Computed values

PBEsol gives a neutral indium vacancy defect (Vac_In) (site 1 of 6) in In6AsSb5 (P3m1) (36 atoms per supercell) (remark: doubtful: the moment doesn't fit the electron count, so bands are partly filled on this k-mesh) a M_tot per cell of 0.745 μ_B and a maximum site-projected spin moment of 0.052 μ_B.
PBEsol gives the (11-20) surface of HfTiCN (R3m) (film thickness 6.3 Å) a surface energy per unit area of 3.35 J m⁻².
HSEsol predicts that a free-standing 2D crystal of Ga4Al2Se3S3 has a computed Eg of 2.93 eV.
PBE0 gives substitutional niobium on the tungsten site (Nb_W) in MoWSe3Te (P3m1) (substitution level 1/4) a computed width of the largest electronic gap close to EF of 0.507 eV and a computed HOMO-LUMO energy gap ΔEHL of 0.000 eV.
PBEsol gives the (010) surface of WTaSi4 (Cmmm) (film thickness 4.0 Å) a surface energy per unit area of 2.51 J m⁻².
LDA gives Li2BrCl (P4/mmm) a bulk modulus K of 36 GPa.
PET-MAD-S 1.6 (machine-learned potential) gives Ga2InPt3La3 (Amm2) a bulk modulus K of 80 GPa.
PBEsol predicts that the (11-20) surface of ZnHgSSe (R3m) (4.1 Å film) has an electron affinity (EA) of 3.99 eV.
PBEsol gives the (010) surface of Ge5S2Te3 (Cm) (6.0 Å film) a valence band maximum below the vacuum level of 4.77 eV.
r²SCAN predicts that CsKGe2I6 (R3m) has a formation energy of -1.02 eV/atom.
PBEsol gives rock-salt InN (Fm-3m) (remark: doubtful) an average nearest-neighbor distance of 2.325 Å.
PET-OMat-S (machine-learned potential) gives substitutional gallium on the tin site (Ga_Sn) in SnSi7 (R3) (substitution level 1/4) a substitution energy of -0.17 eV.